First-principles data

otherwise H-covered Si(001)-2×1, band of the antisymmetric deformation of SiH3 bonded to Si (2 modes per cell) at the reacting site after the step Si2H6(g) → Si2H5* + H* (at the two atoms of one dimer (bare Si and bare Ge)), 2.4 nm² cell; r2SCAN+rVV10 (remark: not checked against measurements; this method's intensities are noisy on Si and Ge, and weak ones by twofold or more; the product may have lower forms); per-cell infrared absorption intensity for light polarized normal to the surface: 42 km/mol
TMS-functionalized SiO2(101) (α-cristobalite, 2.4 OTMS and 2.4 OH per nm²), band of the antisymmetric Si-O stretch of O bonded to two Si (the lower in wavenumber of 2 such; 3 modes per cell), A_cell = 1.6 nm²; r2SCAN+rVV10 (remark: not checked against measurements; one of several forms of this termination); per-cell infrared absorption intensity for light polarized normal to the surface: 480 km/mol
chlorinated α-Al2O3(0001), with 5.1 terminal Cl and 5.1 bridging OH per nm², band of the O-H stretch of OH bonded to three Al (7 modes per cell), A_cell = 1.4 nm²; GGA-PBEsol (remark: not checked against measurements; rough, from few k-points); absolute IR intensity A per cell (E ∥ surface, both directions summed): 1300 km/mol
β-Si3N4(0001) with 6.0 NH2 and 6.0 NH per nm², band of the Si-N stretch of NH2 bonded to Si (mixed with the motion of the slab's own bonds; 2 modes per cell) at the reacting site before the step N-H* + SiMe2(NMe2)2 → N-SiMe(NMe2)2* + CH4, 1.5 nm² cell; r2SCAN+rVV10 (remark: not checked against measurements); per-cell infrared absorption intensity for light polarized normal to the surface: 44 km/mol
amorphous HfO2 with 6.7 OH/nm², band of the bend of OH bonded to Hf (mixed with the bend of OH bonded to two Hf; the higher in wavenumber of 2 such; one mode per cell), A_cell = 1.2 nm²; rev-vdW-DF2 (remark: not checked against measurements; one small patch, and a learned potential made the glass); per-cell infrared absorption intensity for light polarized normal to the surface: 8.3 km/mol